DFT results

| Formula | Space group | Case | Theory | Remark | Result | expt. |
|---|---|---|---|---|---|---|
| D022 Pd<sub>3</sub>Nb | - | - | GGA-PBEsol | - | DOS near E<sub>F</sub> (about ±0.4 eV) 0.499 states/eV per atom | - |
| (001) monoclinic V-Mo compound VMo<sub>4</sub> surface | C2/m | film thickness 8.0 Å | DFT-LDA | - | work function 4.24 eV | - |
| cubic hafnium(IV) sulfide (HfS<sub>2</sub>) | Fd-3m | - | r²SCAN | - | incompressibility 49 GPa | HfS2 (P-3m1): bulk modulus = 31.9 GPa |
| rhombohedral TaCoNiSi<sub>3</sub> (tantalum cobalt nickel silicide) | R3m | manganese dopant on a cobalt site (MnCo), 1 out of 4 | optB88-vdW | - | DOS near E<sub>F</sub> (about ±0.4 eV) 0.300 states/eV per atom | - |
| Fe3PtPdNi3 | P4mm | neutral Ni-on-Pt antisite, 32-atom cell, from the pure elements | GGA-PBEsol | - | defect formation enthalpy ΔH<sub>f</sub> 0.52 eV | - |
| monoclinic PbSnS<sub>2</sub> (lead tin sulfide) | C2/m | (010) surface, film thickness 10.3 Å | HISS | - | electron affinity χ 4.13 eV | - |
| hexagonal Ta-Nb-Zn compound TaNb<sub>3</sub>Zn<sub>12</sub> | P-6m2 | - | r2SCAN+D3(BJ)-ATM+SOC | doubtful: it includes the strain energy of another functional's geometry | energy of mixing ΔE<sub>mix</sub> (reference states: TaZn<sub>3</sub> and NbZn<sub>3</sub>, both in space group P-6m2) 1.367 meV/atom | - |
| trigonal CoSi<sub>4</sub> (cobalt silicide) | P3<sub>1</sub>21 | germanium dopant on a silicon site (GeSi) (site 2 of 3), 1 out of 24 | r²SCAN | - | substitutional energy 0.25 eV | - |
| (100) tetragonal barium dioxide surface | I4/mmm | film thickness 15.1 Å | HSE12 | - | electron affinity χ 1.16 eV | - |
| tetragonal Mo-Ru-Al compound Mo<sub>5</sub>RuAl<sub>2</sub> | P-4m2 | - | r²SCAN | - | unit-cell edge length a 4.914 Å; c 4.939 Å | - |
| trigonal Cs<sub>2</sub>LaAgI<sub>6</sub> (cesium lanthanum silver iodide) | P-3m1 | (10-10) surface, film thickness 21.7 Å | GGA-PBEsol | - | IP 5.09 eV | - |
| SnO2 | Pnma | (001) surface, 16.9 Å film | vdW-DF2 | - | electron affinity χ 6.81 eV | SnO2 (P42/mnm): electron affinity = 4.45 eV |